Simulation summary

Task: estimate the hybrid DFT (HSE06) result for Ge on the Al site neighboring Ca on the Al site in α-alumina (spin-1/2 center with charge -1 and roughly C3 symmetry) (remark: this charge is never the stable one).
Answer: integrated spin density summed over all Al sites 0.02 electrons, integrated spin density summed over all Ca sites 0.00 electrons, integrated spin density summed over all Ge sites 0.40 electrons and integrated spin density summed over all O sites 0.58 electrons

Q: What does PBEsol on HSE06 geometries give for Mg on the Al site neighboring C on the N site in wurtzite aluminum nitride (q = -1, S = 1/2, approximately C_3v symmetry)?
A: The integrated spin density summed over all Al sites is 0.06 electrons, the integrated spin density summed over all C sites is 0.61 electrons, the integrated spin density summed over all Mg sites is 0.07 electrons and the integrated spin density summed over all N sites is 0.25 electrons.